DFT results

Compound & Space group & Case & measured & Functional & Result \\
\hline
GaIn$_3$NSb$_3$ & Amm2 & - & - & r²SCAN & D$_{calc}$ 5.896 g/cc; mean nearest-neighbour (NN) spacing 2.418 Å; lattice constant a 4.221 Å; b-axis length 8.635 Å; cell parameter along the c axis 12.26 Å; average distance from the N site to its 4 nearest neighbors 2.299 Å \\
KPtS6I & P-31c & - & - & PBEsol & D$_{calc}$ 3.799 g/cc; mean nearest-neighbour (NN) spacing 2.456 Å; lattice constant a 6.142 Å; cell parameter along the c axis 14.81 Å \\
Ti$_3$C$_2$Ge & P6$_3$/mmc & - & density = 5.6 g/cm³ (312 MAX phase), a = 3.07, c = 17.76 Å & r²SCAN & D$_{calc}$ 5.405 g/cc; mean nearest-neighbour (NN) spacing 2.217 Å; lattice constant a 3.094 Å; cell parameter along the c axis 17.81 Å; average distance from the Ge site to its 6 nearest neighbors 2.744 Å \\
ordered PbSe$_{0.5}$Te$_{0.5}$ & P2/m & P2/m order & - & r²SCAN & D$_{calc}$ 8.020 g/cc; mean nearest-neighbour (NN) spacing 3.146 Å; lattice constant a 7.778 Å; b-axis length 4.497 Å; cell parameter along the c axis 11.03 Å; conventional-cell β 90.14 degrees \\